Simulation summary

1. O vacancy in the vicinity of the a-SiO2/a-ZrO2 interface, within a-ZrO2, 5.6 Å beyond interface 1, first shell of 3 Zr: HSE06 hybrid DFT (remark: one site in one model; a lower structure may be missing; this method missed its lab check) vertical level above valence band of amorphous ZrO2 (charge +2 to +1) 5.09 eV, relaxation energy after the vertical transition (charge +2 to +1) 1.06 eV, vertical level above valence band of amorphous ZrO2 (charge +1 to +2) 2.74 eV, relaxation energy after the vertical transition (charge +1 to +2) 1.29 eV, mass-weighted displacement ΔQ between the charge states (+2/+1) 3.9 amu^½ Å